Calculated properties

Calculations on CHCO(a) → CHC(a) + O(a) on the Ru(0001) facet with optB88-vdW//rev-vdW-DF2 (remark: not checked against measurements) yield an energy change of the surface reaction, each species adsorbed on its own of -0.85 eV.
Calculations on the loss of one I atom from adsorbed AlClI3 to the Al/Co-terminated CoAl(110) surface, leaving AlClI2* and I* with optB88-vdW//rev-vdW-DF2 (remark: this method puts whole depositions too far uphill; an adsorbate has partly split) yield an energy change of the surface reaction, each species adsorbed on its own of -1.57 eV.